According to r²SCAN, Cu2Co3O5 (P3m1) has a ρ of 6.34 g/cm^3, an energy above the convex hull of competing phases of 67 meV atom⁻¹ and a cohesion energy of 4.69 eV per atom.
At the r²SCAN level, Hf$_{3}$Ta$_{2}$Ga$_{2}$Si (Cmcm) shows a ρ of 12.32 g/cm^3, a cohesion energy of 6.29 eV per atom and a DOS at E$_{F}$ of 0.319 per eV per atom.
At the r2SCAN+rVV10 level, Pt$_{3}$GeSe$_{5}$ (Cm) shows a ρ of 9.14 g/cm^3, an energy above the convex hull of competing phases of 35 meV atom⁻¹, a cohesion energy of 4.46 eV per atom and a DOS at E$_{F}$ of 0.14 per eV per atom.
At the r²SCAN level, Cs3OsO6 (P63/mmc) shows a ρ of 4.83 g/cm^3, an energy above the convex hull of competing phases of 92 meV atom⁻¹ and a cohesion energy of 4.07 eV per atom.
According to r²SCAN, AuGaZrO$_{4}$ (P-1) has a ρ of 7.34 g/cm^3 and a cohesion energy of 5.56 eV per atom.
At the r2SCAN+rVV10 level, GeMoO$_{5}$ (P2$_{1}$/c) shows a ρ of 5.71 g/cm^3, an energy above the convex hull of competing phases of 61 meV atom⁻¹ and a cohesion energy of 5.42 eV per atom.
According to r²SCAN, HfMnGe (Pnma) has a ρ of 10.27 g/cm^3, an energy above the convex hull of competing phases of 9 meV atom⁻¹, a cohesion energy of 5.11 eV per atom and a DOS at E$_{F}$ of 0.26 per eV per atom.
According to r²SCAN, MgCo$_{2}$Be$_{8}$Si (P3m1) has a ρ of 3.82 g/cm^3, an energy above the convex hull of competing phases of 66 meV atom⁻¹, a cohesion energy of 4.00 eV per atom and a DOS at E$_{F}$ of 0.03 per eV per atom.
At the r²SCAN level, α-Sr$_{2}$CrO$_{4}$ (I4/mmm) shows a ρ of 5.38 g/cm^3, an energy above the convex hull of competing phases of -8 meV atom⁻¹, a cohesion energy of 5.44 eV per atom and a DOS at E$_{F}$ of 0.22 per eV per atom.
At the r2SCAN+rVV10 level, CaCdAlAsS$_{2}$ (R3m) shows a ρ of 3.74 g/cm^3 and a cohesion energy of 4.02 eV per atom.
According to r²SCAN, Fe$_{4}$SiAs$_{3}$ (P6$_{3}$/mmc) has a ρ of 6.84 g/cm^3, an energy above the convex hull of competing phases of 128 meV atom⁻¹, a cohesion energy of 4.04 eV per atom and a DOS at E$_{F}$ of 0.41 per eV per atom.
At the r²SCAN level, Au$_{2}$TiSi (Pmmn) shows a ρ of 12.00 g/cm^3, an energy above the convex hull of competing phases of 16 meV atom⁻¹, a cohesion energy of 4.43 eV per atom and a DOS at E$_{F}$ of 0.33 per eV per atom.
According to r²SCAN, Th3SeS2 (I4/mmm) has a ρ of 9.52 g/cm^3, an energy above the convex hull of competing phases of 19 meV atom⁻¹, a cohesion energy of 6.30 eV per atom and a DOS at E$_{F}$ of 0.64 per eV per atom.
According to r2SCAN+rVV10, Zn$_{2}$GaAlSb$_{2}$Se$_{2}$ (P2$_{1}$) has a ρ of 5.12 g/cm^3, an energy above the convex hull of competing phases of 42 meV atom⁻¹ and a cohesion energy of 3.13 eV per atom.
According to r²SCAN, LaYCrO$_{6}$ (P-1) has a ρ of 5.16 g/cm^3 and a cohesion energy of 6.19 eV per atom.
At the r2SCAN+U level, Y2Ni2O5 (Pna21) shows a ρ of 5.33 g/cm^3 and an energy above the convex hull of competing phases of 125 meV atom⁻¹.